First-principles data

Formula  Symmetry  Functional  Remark  Wiedemann–Franz electronic thermal conductivity at 300 K [W/(m·K)]  Bulk-to-shear modulus ratio  Longitudinal speed of sound [km/s]  Transverse sound velocity [km/s]  Average sound velocity [km/s]  ΘD [K]  Minimum phonon thermal conductivity [W/(m·K)]
Ti3GaC2 MAX phase  -  DFT-r2SCAN  metallic, and in good metals electrons carry most of the heat  38  1.27  8.20  5.09  5.61  720  1.9
cubic BaIrP  P213, No. 198  DFT-r2SCAN  metallic, and in good metals electrons carry most of the heat  13  2.80  4.14  2.04  2.29  240  0.57
trigonal NiAuSn2  P-3m1, No. 164  DFT-r2SCAN  metallic, and in good metals electrons carry most of the heat  68  2.75  3.95  1.95  2.19  242  0.60
C15 Laves phase BaPd2  Fd-3m, No. 227  DFT-r2SCAN  metallic, and in good metals electrons carry most of the heat  20  3.11  3.59  1.71  1.92  206  0.51